Relaxed structures from a DFT study of one H2 molecule in amorphous GeSe

They can include metastable forms, forms that only their symmetry keeps from distorting, and reference structures, such as a clean host or a free molecule. Many lattices were held, and may come from another functional. Learned potentials proposed many of the starting structures, and made any amorphous part.

A cell of the film with one added H2 (52 Ge, 2 H and 52 Se atoms), relaxed in r2SCAN+rVV10:
106
Lattice="14.0335 0.3894 -0.0384 0.3853 14.0946 -0.0545 -0.0326 -0.0548 14.224" pbc="T T T"
Ge 6.056 0.732 -0.003
Ge 6.96 4.539 -0.024
Ge 8.609 1.054 0.104
Se 0.408 7.622 0.105
Se 12.148 5.154 0.218
Ge 0.401 5.301 0.416
Ge 4.153 7.995 0.983
Se 8.821 5.848 1.126
Se 8.36 11.877 1.11
Ge 4.298 11.892 1.195
Ge 2.973 2.19 1.263
Se 6.57 8.29 1.445
Ge 10.482 11.031 1.869
Ge 6.428 10.67 2.035
Se 4.873 0.787 2.206
Se 12.996 1.73 2.202
Se 0.32 10.424 2.294
Se 8.201 2.006 2.454
Se 4.942 4.638 2.453
Se 1.262 4.651 2.527
Ge 0.584 8.098 2.486
Ge 9.392 4.081 2.554
Se 10.482 8.91 2.962
Ge 1.305 1.321 3.111
Ge 2.947 7.776 3.074
Ge 11.744 3.487 3.236
Se 11.346 12.763 3.216
Se 2.071 13.103 3.417
Ge 5.916 2.672 3.664
Ge 7.731 7.9 3.756
Se 3.587 9.963 3.765
Ge 13.335 5.288 3.9
Ge 13.009 11.297 4.209
Ge 3.888 5.853 4.296
Se 7.246 10.427 4.357
Ge 13.363 7.715 4.468
Se 8.473 4.875 4.624
Se 11.272 2.166 5.143
Ge 11.572 9.384 5.176
Ge 0.753 12.409 5.309
Se 5.707 7.116 5.385
Ge 1.206 1.751 5.532
Ge 5.157 9.545 5.526
Se 7.102 14.156 5.476
Se 0.223 3.995 5.995
Ge 9.385 3.229 6.069
Se 1.146 7.495 6.085
Se 3.373 1.706 6.432
Ge 2.357 5.383 6.41
Se 2.246 11.082 6.602
Ge 9.668 11.39 6.571
Se 13.884 0.58 6.747
Ge 8.076 1.297 6.968
Ge 5.797 12.669 6.993
Se 10.428 13.92 6.999
Se 8.816 7.985 7.077
Se 6.477 4.844 7.817
Se 10.347 4.435 7.899
Ge 4.474 9.026 8.02
Ge 8.542 5.914 8.234
Se 13.288 10.826 8.216
Se 7.749 11.539 8.247
Ge 7.064 9.186 8.371
H 12.396 6.844 8.461
Ge 2.552 12.394 8.594
Ge 11.011 11.137 8.729
Ge 2.837 0.927 8.774
H 12.288 7.476 8.846
Ge 3.627 5.964 8.858
Se 5.603 14.082 9.123
Ge 7.103 1.509 9.272
Se 0.454 3.465 9.31
Ge 10.754 13.524 9.366
Se 4.193 10.843 9.611
Se 3.842 3.685 9.877
Ge 0.439 11.835 9.869
Ge 6.215 3.763 10.005
Se 1.576 6.859 10.214
Ge 12.969 14.126 10.207
Se 5.397 7.227 10.544
Ge 8.312 8.835 10.523
Se 8.851 6.376 10.61
Se 10.598 9.672 10.601
Se 8.654 0.455 10.744
Ge 13.537 2.236 10.682
Ge 0.285 5.064 11.1
Se 11.444 3.329 11.349
Ge 6.722 5.559 11.753
Ge 3.364 8.016 11.883
Ge 11.882 5.747 11.959
Se 0.673 10.753 11.968
Ge 3.431 0.108 12.102
Se 12.106 13.971 12.454
Ge 9.468 11.289 12.564
Se 7.772 9.427 12.695
Se 4.788 2.127 12.767
Se 8.506 3.032 13.002
Se 1.646 3.974 12.975
Ge 0.222 1.914 13.096
Se 5.52 12.687 13.251
Se 3.95 6.252 13.584
Ge 13.462 12.287 13.748
Ge 11.829 2.476 13.849
Se 1.712 0.24 14.047
Se 11.473 10.455 13.986
Se 3.52 9.918 14.066

A cell of the film with one added H2 (52 Ge, 2 H and 52 Se atoms), relaxed in r2SCAN+rVV10:
106
Lattice="14.0335 0.3894 -0.0384 0.3853 14.0946 -0.0545 -0.0326 -0.0548 14.224" pbc="T T T"
Ge 6.952 4.556 -0.018
Ge 8.608 1.074 0.073
Se 0.395 7.611 0.098
Se 12.131 5.148 0.209
Ge 0.386 5.291 0.404
Ge 4.159 7.986 0.971
Se 8.812 5.852 1.144
Se 8.366 11.882 1.096
Ge 2.97 2.195 1.232
Ge 4.307 11.892 1.178
Se 6.576 8.286 1.426
Ge 10.483 11.027 1.852
Ge 6.441 10.667 2.019
Se 4.871 0.8 2.16
Se 12.976 1.751 2.212
Se 0.3 10.396 2.292
Se 8.198 2.001 2.434
Se 4.94 4.639 2.438
Se 1.254 4.642 2.513
Ge 0.581 8.076 2.478
Ge 9.372 4.083 2.572
Se 10.475 8.898 2.938
Ge 1.302 1.331 3.089
Ge 2.945 7.76 3.058
Ge 11.726 3.504 3.249
Se 11.346 12.748 3.216
Se 1.951 13.089 3.319
Ge 5.917 2.667 3.641
Ge 7.741 7.885 3.735
Se 3.579 9.942 3.745
Ge 13.341 5.282 3.905
Ge 12.992 11.267 4.21
Ge 3.889 5.846 4.287
Se 7.252 10.411 4.344
H 5.203 12.564 4.277
H 4.477 12.754 4.308
Ge 13.363 7.704 4.466
Se 8.422 4.849 4.64
Se 11.263 2.182 5.159
Ge 11.549 9.356 5.163
Ge 0.734 12.399 5.286
Se 5.705 7.111 5.375
Ge 1.223 1.732 5.517
Ge 5.155 9.534 5.506
Se 7.099 14.216 5.553
Se 0.247 3.981 5.985
Ge 9.393 3.254 6.107
Se 1.151 7.495 6.077
Se 3.392 1.666 6.411
Ge 2.367 5.386 6.402
Se 2.3 11.135 6.557
Ge 9.658 11.42 6.579
Se 13.877 0.577 6.717
Ge 8.093 1.329 7.036
Se 10.437 13.938 7.037
Se 8.803 8.005 7.08
Ge 5.819 12.692 7.091
Se 6.483 4.85 7.842
Se 10.379 4.515 7.888
Ge 4.482 9.041 8.012
Ge 8.538 5.94 8.246
Se 13.311 10.828 8.193
Se 7.785 11.555 8.304
Ge 7.066 9.209 8.381
Ge 2.564 12.419 8.577
Ge 11.033 11.131 8.715
Ge 2.85 0.943 8.774
Ge 3.612 5.983 8.857
Se 5.615 14.121 9.195
Ge 7.123 1.543 9.338
Se 0.441 3.449 9.303
Ge 10.76 13.509 9.396
Se 4.199 10.867 9.597
Ge 0.459 11.835 9.848
Se 3.832 3.707 9.873
Ge 6.203 3.796 10.043
Se 1.538 6.853 10.191
Ge 12.978 14.109 10.22
Se 5.373 7.273 10.55
Ge 8.321 8.839 10.525
Se 8.83 6.382 10.627
Se 10.621 9.649 10.58
Ge 13.526 2.226 10.679
Se 8.658 0.429 10.789
Ge 0.268 5.051 11.088
Se 11.429 3.308 11.345
Ge 6.684 5.607 11.778
Ge 11.866 5.726 11.945
Ge 3.322 8.025 11.882
Se 0.705 10.74 11.94
Ge 3.422 0.105 12.081
Ge 9.528 11.283 12.525
Se 12.148 13.952 12.476
Se 4.774 2.133 12.738
Se 7.794 9.462 12.69
Se 8.488 3.062 12.985
Se 1.632 3.969 12.964
Ge 0.212 1.905 13.089
Se 5.518 12.687 13.228
Se 3.933 6.248 13.567
Ge 13.515 12.263 13.741
Ge 11.827 2.471 13.86
Se 1.71 0.238 14.034
Se 11.499 10.445 13.982
Se 3.53 9.911 14.055
Ge 6.021 0.685 14.184

A cell of the film with one added H2 (52 Ge, 2 H and 52 Se atoms), relaxed in r2SCAN+rVV10:
106
Lattice="14.0335 0.3894 -0.0384 0.3853 14.0946 -0.0545 -0.0326 -0.0548 14.224" pbc="T T T"
Ge 6.072 0.745 -0.007
Ge 6.962 4.539 0.006
Ge 8.626 1.074 0.108
Se 0.401 7.628 0.057
Se 12.144 5.145 0.223
Ge 0.397 5.306 0.385
Ge 4.212 8.001 0.953
Se 8.376 11.906 1.096
Ge 2.992 2.2 1.243
Se 8.825 5.842 1.173
Ge 4.323 11.881 1.188
Se 6.627 8.299 1.416
Ge 10.498 11.053 1.836
Ge 6.466 10.679 2.021
Se 4.882 0.786 2.196
Se 12.993 1.761 2.245
Se 0.376 10.457 2.251
Se 4.963 4.619 2.446
Ge 0.641 8.129 2.424
Se 8.221 1.998 2.475
Se 1.291 4.665 2.483
Ge 9.392 4.083 2.61
Se 10.508 8.934 2.933
Ge 2.996 7.794 3.028
Ge 1.323 1.35 3.103
Se 11.378 12.788 3.168
Ge 11.758 3.53 3.286
Se 2.106 13.134 3.409
Ge 5.922 2.654 3.675
Ge 7.766 7.895 3.729
Se 3.611 9.977 3.745
Ge 13.385 5.331 3.871
Ge 13.043 11.325 4.158
Ge 3.905 5.864 4.265
Se 7.27 10.419 4.343
Ge 13.428 7.764 4.405
Se 8.418 4.85 4.673
Ge 11.626 9.413 5.132
Se 11.309 2.245 5.228
Ge 0.773 12.435 5.283
Se 5.729 7.118 5.352
Ge 1.237 1.777 5.522
Ge 5.174 9.545 5.511
Se 7.077 14.098 5.458
H 11.118 6.298 5.629
Se 0.273 4.034 5.972
Ge 9.345 3.209 6.106
Se 1.183 7.523 6.056
H 11.415 5.95 6.222
Se 3.396 1.718 6.436
Ge 2.396 5.414 6.38
Ge 9.661 11.396 6.543
Se 2.24 11.084 6.581
Se 13.905 0.602 6.728
Ge 8.036 1.259 6.941
Ge 5.772 12.634 7.003
Se 10.415 13.915 6.989
Se 8.818 7.942 7.105
Se 6.366 4.88 7.848
Ge 4.466 9.001 7.998
Se 10.137 4.256 8.12
Se 13.278 10.829 8.189
Se 7.744 11.52 8.231
Ge 8.452 5.894 8.282
Ge 7.055 9.167 8.364
Ge 2.547 12.382 8.581
Ge 11 11.128 8.706
Ge 2.831 0.921 8.766
Ge 3.594 5.969 8.872
Se 5.593 14.074 9.12
Ge 7.087 1.516 9.257
Se 0.399 3.448 9.291
Ge 10.734 13.513 9.359
Se 4.167 10.807 9.598
Se 3.784 3.681 9.888
Ge 0.43 11.826 9.851
Ge 6.16 3.761 10.027
Se 1.503 6.849 10.203
Ge 12.953 14.109 10.198
Ge 8.288 8.843 10.523
Se 8.782 6.382 10.646
Se 5.341 7.255 10.577
Se 10.59 9.649 10.574
Se 8.636 0.453 10.733
Ge 13.523 2.213 10.68
Ge 0.232 5.043 11.083
Se 11.427 3.29 11.377
Ge 6.648 5.571 11.79
Ge 3.28 7.988 11.903
Se 0.669 10.74 11.948
Ge 11.841 5.715 11.963
Ge 3.443 0.117 12.097
Ge 9.517 11.3 12.506
Se 12.104 13.965 12.45
Se 7.76 9.502 12.675
Se 4.796 2.141 12.767
Se 1.622 3.968 12.941
Se 8.502 3.054 13.008
Ge 0.217 1.895 13.093
Se 5.537 12.705 13.241
Se 3.923 6.223 13.601
Ge 13.471 12.282 13.734
Ge 11.835 2.459 13.873
Se 1.724 0.239 14.044
Se 3.57 9.914 14.029
Se 11.492 10.451 13.962

A cell of the film with one added H2 (52 Ge, 2 H and 52 Se atoms), relaxed in r2SCAN+rVV10:
106
Lattice="14.0335 0.3894 -0.0384 0.3853 14.0946 -0.0545 -0.0326 -0.0548 14.224" pbc="T T T"
Ge 6.088 0.737 0.029
Ge 6.978 4.526 0.041
Ge 8.642 1.062 0.134
Se 0.416 7.62 0.109
Se 12.149 5.152 0.214
Ge 0.403 5.297 0.421
Ge 4.23 7.986 1.013
Se 8.822 5.812 1.243
Ge 4.337 11.881 1.224
Se 8.391 11.926 1.156
Ge 3.006 2.187 1.3
Se 6.653 8.307 1.437
Ge 10.513 11.072 1.891
Ge 6.483 10.685 2.064
Se 4.904 0.773 2.237
Se 13.018 1.727 2.251
Se 0.374 10.421 2.316
Se 8.23 1.961 2.507
Se 1.272 4.645 2.528
Se 4.953 4.606 2.491
Ge 0.637 8.092 2.485
Ge 9.405 4.036 2.645
Se 10.506 8.931 2.954
Ge 1.336 1.313 3.146
Ge 2.999 7.769 3.087
Ge 11.767 3.474 3.299
Se 11.399 12.776 3.257
Se 2.118 13.098 3.455
Ge 5.943 2.647 3.711
Ge 7.795 7.888 3.748
Se 3.621 9.953 3.796
Ge 13.361 5.286 3.919
Ge 13.052 11.287 4.228
Ge 3.912 5.843 4.326
Se 7.277 10.417 4.387
Ge 13.397 7.717 4.461
Se 8.466 4.831 4.702
Se 11.323 2.188 5.238
Ge 11.6 9.376 5.174
Ge 0.794 12.396 5.341
Se 5.754 7.095 5.388
Ge 5.196 9.514 5.546
Se 7.147 14.181 5.539
Ge 1.244 1.742 5.567
Se 0.268 3.998 6.011
Se 1.167 7.503 6.093
Ge 9.433 3.244 6.169
Ge 2.381 5.397 6.435
Se 3.411 1.708 6.468
Se 2.29 11.077 6.637
Ge 9.701 11.392 6.599
Se 13.925 0.567 6.782
Ge 8.121 1.306 7.048
Ge 5.831 12.685 7.042
Se 8.846 7.989 7.119
Se 10.465 13.916 7.055
Se 6.507 4.865 7.898
Se 10.386 4.489 7.982
Ge 4.5 9.018 8.039
Ge 8.563 5.945 8.316
Se 13.323 10.793 8.26
Se 7.784 11.543 8.279
Ge 7.083 9.197 8.379
Ge 2.589 12.386 8.633
Ge 2.876 0.928 8.812
Ge 11.046 11.121 8.76
Ge 3.643 5.968 8.903
Se 5.641 14.087 9.177
Ge 7.137 1.521 9.346
Se 0.48 3.415 9.325
Ge 10.788 13.505 9.418
Se 4.232 10.831 9.638
Se 3.861 3.684 9.918
Ge 0.48 11.806 9.909
Ge 6.233 3.779 10.084
Se 1.564 6.834 10.234
Ge 13.008 14.09 10.249
Ge 8.289 8.873 10.547
Se 5.392 7.261 10.618
Se 10.602 9.657 10.636
Ge 13.576 2.195 10.714
Se 8.84 6.413 10.698
Se 8.686 0.433 10.803
Ge 0.308 5.016 11.111
Se 11.469 3.267 11.369
Ge 6.708 5.592 11.833
Ge 11.903 5.687 11.932
Ge 3.335 7.99 11.946
Se 0.723 10.746 12.019
Ge 3.455 0.122 12.136
Ge 9.561 11.344 12.52
Se 12.164 13.969 12.502
Se 7.683 9.653 12.635
Se 4.817 2.14 12.809
Se 1.666 3.96 13
Ge 0.244 1.896 13.134
Se 8.542 3.056 13.052
Se 5.544 12.701 13.275
H 9.76 7.896 13.424
Se 3.961 6.223 13.64
H 10.433 7.593 13.55
Ge 13.531 12.305 13.803
Ge 11.846 2.465 13.878
Se 11.535 10.517 14.024
Se 1.744 0.233 14.085
Se 3.576 9.899 14.091

A cell of the film with one added H2 (52 Ge, 2 H and 52 Se atoms), relaxed in r2SCAN+rVV10:
106
Lattice="14.0335 0.3894 -0.0384 0.3853 14.0946 -0.0545 -0.0326 -0.0548 14.224" pbc="T T T"
Ge 6.092 0.76 -0.014
Se 12.138 5.038 -0.009
Ge 8.647 1.103 0.083
Se 0.311 7.615 0.076
Ge 0.355 5.287 0.336
Ge 4.178 8.03 0.95
Se 8.811 5.898 1.111
Ge 4.286 11.922 1.139
Se 8.309 11.988 1.14
Ge 3.008 2.213 1.243
Se 6.583 8.341 1.468
Ge 10.439 11.189 1.897
H 11.776 6.548 1.974
Ge 6.4 10.723 2.05
Se 4.904 0.806 2.192
Se 13.016 1.806 2.171
Se 0.315 10.437 2.259
Se 8.228 2.056 2.432
Se 4.933 4.644 2.428
H 11.54 7.138 2.377
Ge 0.576 8.107 2.448
Ge 9.408 4.138 2.536
Se 1.221 4.669 2.457
Ge 2.941 7.794 3.013
Ge 1.325 1.363 3.088
Se 10.273 9.162 3.114
Ge 11.758 3.542 3.231
Se 11.417 12.899 3.187
Se 2.079 13.138 3.38
Ge 5.938 2.697 3.65
Se 3.537 9.978 3.734
Ge 7.663 7.97 3.828
Ge 13.353 5.328 3.912
Ge 3.853 5.865 4.249
Ge 13.021 11.364 4.176
Se 7.138 10.487 4.406
Ge 13.375 7.757 4.457
Se 8.48 4.92 4.609
Se 11.289 2.222 5.137
Ge 11.607 9.477 5.208
Ge 0.778 12.446 5.281
Se 5.642 7.137 5.386
Ge 1.236 1.775 5.513
Ge 5.06 9.565 5.537
Se 7.114 14.207 5.471
Se 0.253 4.012 5.984
Ge 9.403 3.286 6.066
Se 1.152 7.528 6.075
Se 3.401 1.729 6.415
Ge 2.364 5.411 6.378
Se 2.265 11.119 6.579
Ge 9.663 11.415 6.553
Se 13.897 0.613 6.716
Ge 8.101 1.338 6.961
Ge 5.798 12.721 6.984
Se 10.44 13.939 6.97
Se 8.798 8.025 7.067
Se 6.488 4.868 7.816
Se 10.366 4.515 7.888
Ge 4.458 9.036 8.049
Ge 8.539 5.96 8.234
Se 13.275 10.771 8.174
Se 7.744 11.57 8.227
Ge 7.047 9.224 8.357
Ge 2.555 12.408 8.595
Ge 11.007 11.134 8.709
Ge 2.87 0.969 8.769
Ge 3.638 5.96 8.832
Se 5.631 14.113 9.124
Se 0.5 3.36 9.244
Ge 7.138 1.533 9.27
Ge 10.776 13.525 9.334
Se 4.213 10.878 9.613
Ge 0.45 11.747 9.837
Se 3.863 3.679 9.86
Ge 6.235 3.783 10.005
Se 1.548 6.807 10.154
Ge 13.008 14.049 10.166
Ge 8.281 8.876 10.521
Ge 13.606 2.138 10.638
Se 8.82 6.42 10.613
Se 5.365 7.257 10.554
Se 10.571 9.707 10.61
Se 8.677 0.442 10.728
Ge 0.313 4.97 11.019
Se 11.471 3.18 11.232
Ge 6.702 5.591 11.752
Ge 11.893 5.618 11.759
Ge 3.306 7.996 11.873
Se 0.64 10.651 11.935
Ge 3.469 0.129 12.088
Se 12.104 13.881 12.394
Ge 9.459 11.315 12.573
Se 7.733 9.472 12.689
Se 4.811 2.153 12.763
Se 1.663 3.95 12.939
Se 8.549 3.079 12.975
Ge 0.263 1.871 13.057
Se 5.562 12.713 13.229
Se 3.928 6.254 13.589
Ge 11.848 2.376 13.749
Ge 13.466 12.231 13.713
Se 1.76 0.229 14.038
Se 3.535 9.933 14.009
Se 11.421 10.465 14.046
Ge 6.951 4.504 14.186

A cell of the film with one added H2 (52 Ge, 2 H and 52 Se atoms), relaxed in r2SCAN+rVV10:
106
Lattice="14.1155 0.3093 -0.1191 0.3107 13.9028 0.3472 -0.1155 0.3459 13.9422" pbc="T T T"
Se 10.918 13.724 0.408
Ge 12.931 8.237 0.489
Ge 9.564 7.129 0.673
Ge 10.98 2.094 0.759
Se 4.241 5.162 0.911
Se 0.468 10.814 0.888
Se 11.692 6.171 0.968
Se 6.743 0.722 1.073
Ge 5.433 11.516 1.432
Se 0.892 7.131 1.486
Ge 13.286 2.122 1.61
Ge 7.286 3.612 1.892
Se 7.668 6.121 1.898
Se 9.441 9.187 1.895
Ge 3.9 9.624 2.071
Se 0.196 3.857 2.235
Ge 1.87 13.323 2.219
Ge 11.736 9.452 2.337
Se 2.913 1.56 2.396
Ge 1.482 9.264 2.429
Ge 9.741 12.642 2.412
Ge 9.497 2.664 2.584
Ge 6.841 12.828 3.139
Se 4.815 7.746 3.258
Se 11.849 11.624 3.267
Se 13.574 0.648 3.492
Ge 5.519 3.062 3.593
Ge 4.753 0.608 3.74
Se 9.692 0.628 3.781
Se 10.628 4.313 3.855
Se 3.26 11.873 3.902
Se 12.493 8.113 4.324
Se 3.788 4.543 4.365
Ge 2.321 2.631 4.563
H 14.158 5.436 4.652
Ge 0.506 9.052 4.743
Se 7.43 10.028 4.658
H 0.657 5.475 5.02
Ge 13.922 2.554 5.057
Se 7.226 3.568 5.192
Ge 5.558 8.644 5.325
Ge 11.34 2.89 5.715
Se 9.096 7.082 5.801
Se 14.146 11.345 5.813
Se 2.032 7.694 5.946
Ge 10.741 9.335 5.852
Ge 7.68 1.032 5.953
Se 3.815 1.197 6.024
Ge 2.312 11.729 6.062
Ge 6.718 6.877 6.679
Ge 3.975 10.02 6.766
Ge 7.633 10.839 6.874
Se 0.052 0.486 7.04
Ge 5.919 4.492 7.073
Se 12.117 4.94 7.093
Se 9.384 12.486 7.13
Se 5.534 11.822 7.344
Se 9.5 2.214 7.374
Se 2.356 4.865 7.718
Ge 9.997 5.965 7.749
Ge 2.726 13.554 7.781
Se 12.051 9.041 7.938
Ge 0.776 6.785 8.004
Ge 8.295 4.198 8.063
Se 6.423 0.687 8.281
Ge 8.264 9.317 8.74
Se 6.413 7.791 8.921
Ge 13.845 1.861 9.14
Ge 10.329 7.955 9.18
Ge 3.191 9.722 9.172
Ge 8.428 13.043 9.297
Ge 12.231 3.865 9.491
Se 1.043 10.948 9.538
Ge 5.477 2.724 9.791
Ge 1.957 4.137 9.906
Ge 11.898 12.41 9.999
Se 1.983 1.804 10.103
Se 2.288 7.709 10.197
Se 7.668 4.089 10.412
Se 13.955 5.321 10.521
Se 8.183 10.97 10.486
Se 10.052 14.154 10.621
Se 4.483 11.106 10.68
Se 13.569 13.999 10.993
Se 3.901 4.682 11.252
Ge 0.644 9.206 11.309
Ge 2.356 12.493 11.268
Se 5.532 0.849 11.405
Ge 10.967 6.99 11.405
Ge 12.405 9.042 11.931
Ge 8.605 2.728 12.222
Se 11.849 11.328 12.243
Ge 5.562 9.398 12.269
Se 8.843 7.815 12.36
Se 10.694 3.767 12.736
Ge 8.59 14.063 12.879
Ge 1.826 10.642 12.958
Ge 4.643 1.506 13.547
Ge 3.219 3.784 13.466
Se 6.755 3.905 13.458
Ge 6.102 6.414 13.642
Se 0.233 1.51 13.704
Ge 0.638 3.997 13.698
Se 3.492 8.998 13.686
Se 6.797 10.905 13.813
Se 3.69 13.252 14.174

A cell of the film with one added H2 (52 Ge, 2 H and 52 Se atoms), relaxed in r2SCAN+rVV10:
106
Lattice="14.1155 0.3093 -0.1191 0.3107 13.9028 0.3472 -0.1155 0.3459 13.9422" pbc="T T T"
Se 10.931 13.73 0.41
Ge 12.968 8.241 0.509
Ge 9.572 7.136 0.668
Ge 10.981 2.104 0.762
Se 4.223 5.149 0.887
Se 0.46 10.806 0.868
Se 11.701 6.176 0.975
Se 6.742 0.721 1.067
Ge 5.426 11.519 1.439
Ge 13.278 2.144 1.646
Se 0.869 7.146 1.664
Ge 7.282 3.622 1.887
Se 7.663 6.127 1.882
Se 9.438 9.2 1.877
Ge 3.895 9.637 2.091
Ge 1.857 13.337 2.234
Se 0.209 3.878 2.251
Ge 11.731 9.455 2.333
Se 2.912 1.561 2.399
Ge 9.757 12.645 2.411
Ge 1.474 9.318 2.466
Ge 9.489 2.672 2.579
Ge 6.851 12.829 3.132
Se 4.819 7.751 3.256
Se 11.864 11.627 3.267
Se 13.582 0.688 3.534
Ge 5.522 3.05 3.59
Ge 4.749 0.59 3.739
Se 9.695 0.636 3.775
Se 10.619 4.32 3.849
Se 3.265 11.901 3.919
Se 12.478 8.116 4.326
Se 3.794 4.541 4.358
Ge 2.343 2.625 4.575
Se 7.436 10.027 4.66
Ge 0.482 9.061 4.754
Ge 13.951 2.618 5.071
Se 7.229 3.562 5.19
Ge 5.567 8.637 5.325
Ge 11.347 2.891 5.698
Se 9.104 7.085 5.803
Se 1.973 7.583 5.841
Ge 10.743 9.342 5.855
Se 14.149 11.334 5.866
Ge 7.689 1.028 5.951
Se 3.83 1.184 6.029
Ge 2.314 11.725 6.07
Ge 6.73 6.875 6.682
Ge 4 10.034 6.76
Ge 7.648 10.832 6.877
Se 0.066 0.508 7.032
Ge 5.931 4.49 7.074
Se 12.129 4.94 7.072
Se 9.398 12.48 7.133
Se 5.547 11.827 7.341
Se 9.515 2.212 7.369
Se 2.33 4.819 7.68
Ge 10.013 5.966 7.747
Ge 2.728 13.555 7.791
Ge 0.77 6.759 7.928
Se 12.062 9.043 7.937
Ge 8.31 4.197 8.06
Se 6.44 0.677 8.284
Ge 8.281 9.312 8.745
Se 6.426 7.789 8.922
Ge 13.852 1.849 9.138
Ge 3.207 9.738 9.149
Ge 10.351 7.951 9.185
Ge 8.445 13.035 9.302
Ge 12.222 3.838 9.461
Se 1.067 10.964 9.534
Ge 5.481 2.719 9.788
Ge 1.946 4.124 9.883
Ge 11.924 12.403 9.998
Se 1.986 1.795 10.107
Se 2.322 7.714 10.12
Se 7.675 4.081 10.406
Se 13.934 5.291 10.491
Se 8.194 10.964 10.491
Se 10.071 14.142 10.625
Se 4.494 11.096 10.688
Se 13.579 13.997 11.002
Se 3.889 4.676 11.237
Ge 0.684 9.185 11.27
Ge 2.376 12.488 11.289
Se 5.535 0.841 11.403
Ge 10.988 6.979 11.414
Ge 12.453 9.024 11.923
Ge 8.615 2.727 12.218
Se 11.879 11.306 12.236
Ge 5.559 9.383 12.283
Se 8.858 7.812 12.352
H 1.083 6.576 12.454
Se 10.705 3.768 12.732
Ge 8.602 14.064 12.882
H 1.439 6.899 13.033
Ge 1.831 10.619 12.951
Ge 3.204 3.765 13.446
Ge 4.643 1.504 13.539
Se 6.757 3.897 13.452
Ge 6.093 6.401 13.624
Ge 0.612 3.943 13.687
Se 3.488 8.993 13.716
Se 0.218 1.464 13.752
Se 6.785 10.91 13.814
Se 3.676 13.26 14.187

A cell of the film with one added H2 (52 Ge, 2 H and 52 Se atoms), relaxed in r2SCAN+rVV10:
106
Lattice="14.1155 0.3093 -0.1191 0.3107 13.9028 0.3472 -0.1155 0.3459 13.9422" pbc="T T T"
Se 10.976 13.771 0.405
Ge 12.901 8.247 0.473
Ge 9.536 7.153 0.662
Ge 10.978 2.148 0.757
Se 4.212 5.105 0.876
Se 0.444 10.838 0.886
Se 11.655 6.191 0.985
Se 6.703 0.738 1.077
Se 0.883 7.154 1.422
Ge 5.381 11.542 1.424
Ge 13.287 2.261 1.554
Se 9.419 9.236 1.844
Ge 7.324 3.651 1.892
Se 7.642 6.153 1.9
Ge 3.862 9.636 2.06
Ge 11.714 9.47 2.32
Ge 1.806 13.386 2.287
Se 2.924 1.597 2.395
Se 0.089 3.996 2.421
Ge 1.444 9.27 2.416
Ge 9.751 12.655 2.365
Ge 9.523 2.693 2.612
Ge 6.818 12.821 3.117
Se 4.753 7.745 3.254
Se 11.849 11.642 3.25
Se 13.612 0.882 3.494
Ge 5.568 3.067 3.58
Ge 4.78 0.633 3.712
Se 9.669 0.623 3.749
Se 10.626 4.309 3.938
Se 3.17 11.916 3.899
Se 12.439 8.083 4.283
Se 3.852 4.553 4.378
Ge 2.423 2.635 4.604
Ge 14.023 3.117 4.601
Ge 0.453 8.993 4.723
Se 7.392 9.985 4.666
Se 7.26 3.521 5.208
Ge 5.525 8.594 5.334
Ge 11.511 2.862 5.753
Se 9.116 7.041 5.814
Ge 10.697 9.31 5.835
Se 14.108 11.262 5.83
Se 1.896 7.503 5.875
Ge 7.735 0.993 5.954
Se 3.813 1.153 6.004
H 11.78 13.5 6.017
Ge 2.246 11.718 6.075
Ge 6.721 6.829 6.686
H 12.166 13.503 6.657
Ge 3.943 10.008 6.754
Ge 7.576 10.789 6.886
Se 0.124 0.629 7.112
Ge 5.954 4.435 7.092
Se 9.354 12.393 7.145
Se 12.184 4.912 7.233
Se 5.486 11.8 7.329
Se 9.564 2.162 7.365
Se 2.271 4.791 7.708
Ge 10.024 5.931 7.779
Ge 2.641 13.537 7.834
Se 12.015 9.042 7.922
Ge 8.35 4.135 8.046
Ge 0.721 6.739 7.99
Se 6.439 0.628 8.281
Ge 8.225 9.274 8.747
Se 6.393 7.728 8.931
Ge 13.959 1.805 9.219
Ge 10.311 7.945 9.178
Ge 3.174 9.706 9.169
Ge 8.433 12.979 9.31
Se 1.006 10.915 9.528
Ge 12.317 3.778 9.634
Ge 5.541 2.657 9.749
Ge 2.065 4.075 9.921
Ge 11.975 12.428 10.016
Se 2.119 1.747 10.17
Se 2.285 7.696 10.199
Se 7.699 4.043 10.392
Se 8.156 10.919 10.505
Se 10.058 14.121 10.617
Se 4.454 11.103 10.667
Se 14.115 5.181 10.769
Se 13.612 13.981 11.119
Se 4.038 4.719 11.159
Ge 2.283 12.494 11.243
Ge 0.635 9.185 11.308
Se 5.577 0.817 11.412
Ge 10.956 6.983 11.395
Ge 12.39 9.031 11.917
Ge 8.613 2.716 12.221
Se 11.801 11.306 12.227
Se 8.819 7.788 12.344
Ge 5.543 9.419 12.258
Se 10.666 3.81 12.735
Ge 8.631 14.053 12.883
Ge 1.791 10.649 12.955
Ge 3.268 3.802 13.306
Ge 4.624 1.493 13.516
Se 6.772 3.904 13.464
Se 0.258 1.712 13.643
Ge 0.718 4.15 13.599
Ge 6.074 6.405 13.634
Se 3.473 9.017 13.682
Se 6.754 10.94 13.807
Se 3.635 13.282 14.175
